Simulation summary

r²SCAN run on SbScSeTe2, freestanding sheet, +2% biaxial strain in its plane finished: lowest optical phonon at the zone centre (negative if imaginary) = 45.32 cm⁻¹
GGA-PBEsol run on IrO2, freestanding sheet finished: lowest optical phonon at the zone centre (negative if imaginary) = 395.3 cm⁻¹
SevenNet-l3i5 (machine-learned potential) run on BiNbSb2O10 in Pm finished: lowest optical phonon at the zone centre (negative if imaginary) = -116.3 cm⁻¹
GGA-PBE run on CGa4 in No. 166 finished: lowest optical phonon at the zone centre (negative if imaginary) = -58.22 cm⁻¹
PET-OMAD-S (machine-learned potential) run on Pb4S3Se in No. 6 (remark: doubtful) finished: lowest optical phonon at the zone centre (negative if imaginary) = 27.22 cm⁻¹
PET-MAD-S 1.6 (machine-learned potential) run on AlCaGaSe4 in No. 82 finished: lowest optical phonon at the zone centre (negative if imaginary) = 74.49 cm⁻¹
PET-OMat-S (machine-learned potential) run on Ni3Ru2Si10 in No. 139 finished: lowest optical phonon at the zone centre (negative if imaginary) = 70.33 cm⁻¹
vdW-DF-cx run on cubic diamond (C), -3% uniaxial strain along [001] finished: lowest optical phonon at the zone centre (negative if imaginary) = 1330 cm⁻¹
GGA-PBEsol run on AlIMgSe2 in No. 10, +5.4% shear strain between [001] and [010] finished: lowest optical phonon at the zone centre (negative if imaginary) = 37.71 cm⁻¹
GGA-PBEsol run on Ga2NiPt in No. 123 finished: lowest optical phonon at the zone centre (negative if imaginary) = 72.51 cm⁻¹
PET-OMat-S+D3(BJ) (machine-learned potential) run on GeS5Se5Sn4 in No. 156 finished: lowest optical phonon at the zone centre (negative if imaginary) = 13.18 cm⁻¹
vdW-DF-C09 run on LiOSbSe in No. 160 finished: lowest optical phonon at the zone centre (negative if imaginary) = -88.76 cm⁻¹
GGA-PBEsol run on Ba2NbO6Ti in No. 123 finished: lowest optical phonon at the zone centre (negative if imaginary) = 103.8 cm⁻¹
Tersoff (force field) run on wurtzite OZn in No. 186 finished: lowest optical phonon at the zone centre (negative if imaginary) = 115.8 cm⁻¹
r2SCAN+D4 run on CdHg3Te4 in No. 115 finished: lowest optical phonon at the zone centre (negative if imaginary) = 15.36 cm⁻¹
PET-MAD-S 1.6 (machine-learned potential) run on Si in C2/m, +2.4% uniaxial strain along [100] finished: lowest optical phonon at the zone centre (negative if imaginary) = 115.7 cm⁻¹
PET-OMAD-S (machine-learned potential) run on Na2AuInP2 in P-4m2 finished: lowest optical phonon at the zone centre (negative if imaginary) = -45.65 cm⁻¹
GGA-PBEsol run on CoAu3 in Pm-3m (remark: not the ground state) finished: lowest optical phonon at the zone centre (negative if imaginary) = 83.16 cm⁻¹
r²SCAN run on S3SbTl3 in No. 160, +2.25% uniaxial strain along [11-20] finished: lowest optical phonon at the zone centre (negative if imaginary) = 28.61 cm⁻¹, mean electronic relative permittivity = 8.158, long-wavelength refractive index (mean over directions) = 2.856
LDA run on PTa in No. 109, -4.5% uniaxial strain along [100] finished: lowest optical phonon at the zone centre (negative if imaginary) = 143.9 cm⁻¹
GGA-PBE run on C2PdRb2 in No. 164 finished: lowest optical phonon at the zone centre (negative if imaginary) = 37.91 cm⁻¹, mean electronic relative permittivity = 5.041, long-wavelength refractive index (mean over directions) = 2.245
PET-MAD-S 1.6 (machine-learned potential) run on NiCu2Al in F-43m finished: lowest optical phonon at the zone centre (negative if imaginary) = 174.4 cm⁻¹
PET-OMAD-S (machine-learned potential) run on Cl6Cs2GeSn in No. 123 finished: lowest optical phonon at the zone centre (negative if imaginary) = -130.4 cm⁻¹
GGA-PBEsol run on S2Sn in No. 227, -1% uniaxial strain along [110] finished: lowest optical phonon at the zone centre (negative if imaginary) = 56.43 cm⁻¹